Calculated properties

According to r2SCAN, O-site S in GdBi₂O₄Cl [No. 123] (1-in-16 replacement) has a net spin moment of the cell of 28 μB and a largest spin moment on one atom of 6.747 μB. According to PBEsol, Ni₂CuAl [No. 139] has a lowest optical phonon at the zone centre (negative if imaginary) of 197.5 cm⁻¹.